(10-14)-oriented ordered Hf0.25Ti0.75 surface (R-3m); r2SCAN; E_surf: 1.79 J m⁻²
Ti3RuO8 (Cm); r2SCAN+U; formation energy: -2.77 eV per atom
ScAs3S6 (P1); r2SCAN+rVV10; volumetric mass density: 3.12 g/cc; E_compound − E_competing phases: 40 meV atom⁻¹; cohesive energy: 3.83 eV per atom; DOS at the Fermi level: 0.08 per eV per atom
CaAs2Se4 (P21/c); r2SCAN; volumetric mass density: 4.27 g/cc; E_compound − E_competing phases: 99 meV atom⁻¹; cohesive energy: 3.23 eV per atom
ZnFe2F8 (P-4); r2SCAN+U; max. AM spin splitting: 0.20 eV; avg. altermagnetic splitting ΔE_avg: 0.043 eV; energy by which the lowest altermagnetic ordering is favored over its best non-AM competitor: 0.4 meV per magnetic atom
Rb6Cu4Pd5S12 (C2/m); HSE06; calculated smallest direct band-gap energy Eg,dir: 1.55 eV
GeTeS4 (P1); r2SCAN+rVV10; volumetric mass density: 3.40 g/cc; E_compound − E_competing phases: 41 meV atom⁻¹; cohesive energy: 3.30 eV per atom
orthorhombic-I HfO2; r2SCAN; volumetric mass density: 10.55 g/cc; E_compound − E_competing phases: 15 meV atom⁻¹; cohesive energy: 7.80 eV per atom [observed: HfO2 (monoclinic, P21/c): cohesive energy = 7.6959 eV per atom (0 K); HfO2 (phase not stated): density = 10.108 g/cm³ (X-ray diffraction)]
ScVAsSe2 (P1); r2SCAN+rVV10; formation energy: -1.27 eV per atom
Li2SrCr2Se5 (P3); r2SCAN; volumetric mass density: 4.64 g/cc; E_compound − E_competing phases: 62 meV atom⁻¹; cohesive energy: 3.76 eV per atom
TiGe2O6 (Pbcn); r2SCAN+U; net spin moment: 0.00 μB per atom
GaC (C2); r2SCAN+rVV10; net spin moment: 0.00 μB per atom
HfGeF8 (Cmmm); r2SCAN+rVV10; V/N: 11.8 Å^3/atom
Mn2OBr2 (I4/mmm); r2SCAN+U+rVV10; largest atom-resolved magnetic moment: 4.06 μ_B; magnetisation μ0M: 0.00 T; min(E_non-FM) − EFM: -106.8 meV per magnetic atom
NaMg5Ni2O8 (R-3m); r2SCAN+U (remark: the magnetic order is undecided); net spin moment: 0.00 μB per atom
Mn3CH (C2); r2SCAN; V/N: 9.4 Å^3/atom
Bi2S6O21 (P-1); r2SCAN+rVV10; formation energy: -1.41 eV per atom
Y2CoRu2 (Cmce); r2SCAN; V/N: 19.5 Å^3/atom
(102)-oriented SrPb3OSe3 surface (P4/mmm); r2SCAN+rVV10 (remark: perhaps lowered by a distortion); E_surf: 0.17 J m⁻²
SrCoSc2S6 (P63/mcm); r2SCAN (remark: the magnetic order is undecided); largest atom-resolved magnetic moment: 1.14 μ_B; magnetisation μ0M: 0.00 T
SnSi2O5 (Pna21); r2SCAN+rVV10; V/N: 13.9 Å^3/atom
(110)-oriented Co6RhPt surface (Fm-3m); r2SCAN; E_surf: 2.47 J m⁻²
CrTi3N4 (Pm-3m); r2SCAN; formation energy: -1.65 eV per atom
Li3Fe2(PO4)3 (R-3); r2SCAN+U; bulk modulus B: 100 GPa
Ca2SnSiTe6 (Pbam); r2SCAN; volumetric mass density: 4.70 g/cc; E_compound − E_competing phases: 65 meV atom⁻¹; cohesive energy: 3.37 eV per atom
Ag5TiS4 (P-1); r2SCAN+rVV10; V/N: 19.2 Å^3/atom
(10-1)-oriented ZrNb3Mn8 surface (Cm); r2SCAN; E_surf: 2.30 J m⁻²
(103)-oriented VCrAl surface (I4mm); r2SCAN (remark: may be polar); E_surf: 2.34 J m⁻²
Zr2Te3F2 (P-1); r2SCAN+rVV10; formation energy: -2.11 eV per atom
K5SiN3 (P21/m); r2SCAN; net spin moment: 0.00 μB per atom
CoSc2ZrO6 (Ibca); r2SCAN+U; net spin moment: 0.00 μB per atom
SrMg5Ge3 (P4/nmm); r2SCAN; V/N: 23.1 Å^3/atom